B2GP-PLYP-D3(BJ)//ωB97X-D3(BJ) predicts that the gas-phase dissociation CCl2BrI → CCl2Br + I (remark: not checked against measurements) has a bond dissociation energy at 0 K of 1.63 eV.
r2SCAN-D4//ωB97X-D3(BJ) predicts that the gas-phase dissociation CrO2HEt → CrO2H + C2H5 (remark: not checked against measurements; the double hybrid and the other functionals disagree) has a bond dissociation energy at 0 K of 2.47 eV.
r2SCAN-D4//ωB97X-D3(BJ) gives the gas-phase dissociation SiMe2(OtBu) → SiMe(OtBu) + CH3 (remark: not checked against measurements) a bond dissociation energy at 0 K of 2.32 eV.
CCSD(T)//ωB97X-D3(BJ) predicts that the Mo(CO)₃ + Cl channel of gas-phase MoCl(CO)₃ dissociation (remark: not checked against measurements) has a bond dissociation energy at 0 K of 3.59 eV.
r2SCAN-D4//ωB97X-D3(BJ) predicts that the gas-phase dissociation WPhF5 → WPhF4 + F (remark: not checked against measurements) has a bond dissociation energy at 0 K of 4.45 eV.
CCSD(T)//ωB97X-D3(BJ) gives the gas-phase dissociation Al(Me-amd) → Al + Me-amd (Me-amd: N,N'-dimethylacetamidinato) (remark: not checked against measurements) a bond dissociation energy at 0 K of 4.41 eV.
PBE0-D3(BJ)//ωB97X-D3(BJ) predicts that the gas-phase dissociation Ir(C5Me5) → Ir + C5Me5 (remark: not checked against measurements; includes a large, rough spin-orbit shift; a ground state's spin is unsure) has a bond dissociation energy at 0 K of 3.01 eV.
B2GP-PLYP-D3(BJ)//ωB97X-D3(BJ) gives the gas-phase dissociation ZnHPh → ZnPh + H (remark: not checked against measurements) a bond dissociation energy at 0 K of 3.27 eV.
B2GP-PLYP-D3(BJ)//ωB97X-D3(BJ) gives the gas-phase dissociation FeI → Fe + I (remark: not checked against measurements; includes a large, rough spin-orbit shift; a ground state's spin is unsure) a bond dissociation energy at 0 K of 2.11 eV.
CCSD(T)//ωB97X-D3(BJ) predicts that the SF₅ + F channel of gas-phase SF₆ dissociation (remark: not checked against measurements) has a bond dissociation energy at 0 K of 4.48 eV.
r2SCAN-D4//ωB97X-D3(BJ) gives the gas-phase dissociation nBu → nPr + CH2 (parent molecule: butyl radical) (remark: not checked against measurements) a bond dissociation energy at 0 K of 3.94 eV.
PBE0-D3(BJ)//ωB97X-D3(BJ) predicts that the gas-phase dissociation VI3 → VI2 + I (remark: not checked against measurements) has a bond dissociation energy at 0 K of 2.11 eV.
ωB97M-V//ωB97X-D3(BJ) predicts that the gas-phase dissociation ZnHMe → ZnH + CH3 (remark: not checked against measurements) has a bond dissociation energy at 0 K of 3.15 eV.
ωB97M-V//ωB97X-D3(BJ) predicts that the gas-phase dissociation GeMe2(NH2)2 → GeMe(NH2)2 + CH3 (remark: not checked against measurements) has a bond dissociation energy at 0 K of 3.33 eV.
ωB97M-V//ωB97X-D3(BJ) predicts that the dissociation of gaseous BF₃(NH₃) into BF₃ and NH₃ (remark: not checked against measurements) has a bond dissociation energy at 0 K of 0.83 eV.
ωB97M-V//ωB97X-D3(BJ) gives the RhCl₂ + O channel of gas-phase RhOCl₂ dissociation (remark: not checked against measurements; unsure, as CCSD(T) disagrees) a bond dissociation energy at 0 K of 3.12 eV.
PBE0-D3(BJ)//ωB97X-D3(BJ) gives the dissociation of gaseous Sn(NH₂)₄ into Sn(NH₂)₃ and NH₂ (remark: not checked against measurements) a bond dissociation energy at 0 K of 2.96 eV.
B2GP-PLYP-D3(BJ)//ωB97X-D3(BJ) predicts that the dissociation of gaseous GeCl₂(OH₂) into GeCl₂ and H₂O (remark: not checked against measurements) has a bond dissociation energy at 0 K of 0.51 eV.
CCSD(T)//ωB97X-D3(BJ) gives the gas-phase dissociation SiF3(O2CH) → SiF3 + O2CH (remark: not checked against measurements) a bond dissociation energy at 0 K of 5.60 eV.
PBE0-D3(BJ)//ωB97X-D3(BJ) predicts that the dissociation of gaseous WF₃(NH₂) into WF₃ and NH₂ (remark: not checked against measurements; a ground state's spin is unsure) has a bond dissociation energy at 0 K of 3.55 eV.
PBE0-D3(BJ)//ωB97X-D3(BJ) gives the gas-phase dissociation GeMeF3 → GeMeF2 + F (remark: not checked against measurements) a bond dissociation energy at 0 K of 5.35 eV.
r2SCAN-D4//ωB97X-D3(BJ) gives the BiI₂ + I channel of gas-phase BiI₃ dissociation (remark: not checked against measurements) a bond dissociation energy at 0 K of 1.93 eV.
r2SCAN-D4//ωB97X-D3(BJ) predicts that the GeClI + Cl channel of gas-phase GeCl₂I dissociation (remark: not checked against measurements) has a bond dissociation energy at 0 K of 2.27 eV.
B2GP-PLYP-D3(BJ)//ωB97X-D3(BJ) predicts that the gas-phase dissociation TeH(NMe2) → TeH + NMe2 (remark: not checked against measurements) has a bond dissociation energy at 0 K of 1.67 eV.
r2SCAN-D4//ωB97X-D3(BJ) predicts that the gas-phase dissociation Hhfac → CF3C(OH)CC(O)CF3 + H (parent molecule: hexafluoroacetylacetone (enol)) (remark: not checked against measurements) has a bond dissociation energy at 0 K of 4.84 eV.
B2GP-PLYP-D3(BJ)//ωB97X-D3(BJ) predicts that the gas-phase dissociation SiMe2(SMe) → SiMe(SMe) + CH3 (remark: not checked against measurements) has a bond dissociation energy at 0 K of 2.13 eV.
ωB97M-V//ωB97X-D3(BJ) gives the gas-phase dissociation Ni(dmap)2 → Ni(dmap) + dmap (dmap: 1-dimethylamino-2-propoxo) (remark: not checked against measurements; the double hybrid and the other functionals disagree) a bond dissociation energy at 0 K of 4.51 eV.
r2SCAN-D4//ωB97X-D3(BJ) predicts that the gas-phase dissociation PCl2(NEtMe) → PCl2 + NEtMe (remark: not checked against measurements) has a bond dissociation energy at 0 K of 2.77 eV.
r2SCAN-D4//ωB97X-D3(BJ) gives the gas-phase dissociation BMe2(StBu) → BMe2 + StBu (remark: not checked against measurements) a bond dissociation energy at 0 K of 4.29 eV.
CCSD(T)//ωB97X-D3(BJ) gives the gas-phase dissociation InCl3(CO) → InCl3 + CO (remark: not checked against measurements) a bond dissociation energy at 0 K of 0.34 eV.
r2SCAN-D4//ωB97X-D3(BJ) gives the gas-phase dissociation Hf(OiPr)4 → Hf(OiPr)3 + OiPr (remark: not checked against measurements) a bond dissociation energy at 0 K of 4.96 eV.
r2SCAN-D4//ωB97X-D3(BJ) predicts that the ZnI + F channel of gas-phase ZnFI dissociation (remark: not checked against measurements) has a bond dissociation energy at 0 K of 5.05 eV.